Simulation summary

With HSE06, we obtain for MgZnSeS (P1) (+2.4% biaxial strain in the (001) plane, other dimensions held) a theoretical smallest direct gap of 2.774 eV. With rVV10, we obtain for trigonal ordered GeS1.5Te0.5 (No. 156) (remark: without LO-TO splitting) a top optical phonon of 358 cm⁻¹. With rev-vdW-DF2, we obtain for orthorhombic BaTlSb (No. 36) a volume of 39.8 Å³ per atom. Calculations on tetragonal MgAg2SiSe4 (No. 121) ([001] axis strained uniaxially by -3%) with r²SCAN yield a lowest optical phonon at the zone centre (negative if imaginary) of 37.00 cm⁻¹. Calculations on SnPt3Ge2 (P6/mmm) with HSEsol yield a theoretical band gap of 0.00 eV. With SOGGA, we obtain for NbPdS2 (R-3m) a density of states within about 0.2 eV of the Fermi level of 0.294 states/eV per atom and a mean Fermi velocity of 5.106 10⁵ m/s. Calculations on Ti4ZnInO2 (P-6m2) (-1.2% biaxial strain in the (10-10) plane) with r²SCAN yield a theoretical band gap of 0.00 eV. Calculations on rhombohedral RbInS2 (No. 166) with PBEsol yield an elastic Debye temperature of 264.2 K. With r2SCAN+D3(BJ), we obtain for WSSe (P-6m2) a lowest optical phonon at the zone centre (negative if imaginary) of 24.25 cm⁻¹. Calculations on 1T-HfS2 (P-3m1) (+2.4% shear strain between [1-100] and [11-20]) with HSE06+D3(BJ) yield a theoretical smallest direct gap of 2.746 eV. With HSE06, we obtain for cubic ordered Sr0.75Ca0.25O (No. 221) (+1% strain along [001], no Poisson relaxation) a mean distance to the nearest neighbour of 2.543 Å, a shortest distance from Ca to its first shell of neighbours of 2.543 Å and a longest distance from Ca to its first shell of neighbours of 2.569 Å. Calculations on orthorhombic WOF3 (No. 63) with r2SCAN+rVV10 yield a density of states within about 0.2 eV of the Fermi level of 0.757 states/eV per atom. Calculations on ZnCrF6 (R-3) (+2.4% uniaxial strain along [0001]) with PBEsol+U yield a largest spin moment on one atom of 1.993 μB. Calculations on tetragonal Zn2SnSe4 (No. 111) with r²SCAN yield a volume of 25.6 Å³ per atom. With HSE06, we obtain for Na3InI2Cl4 (P-1) (+2% biaxial strain in the (001) plane) a theoretical smallest direct gap of 3.123 eV, an energy relative to the unstrained cell of 1.900 meV/atom and a mean in-plane stress, positive in tension of 0.489 GPa. With rVV10, we obtain for monoclinic Sn2O3 (No. 12) (biaxially strained by +1% in the (001) plane) a volume of 16.3 Å³ per atom.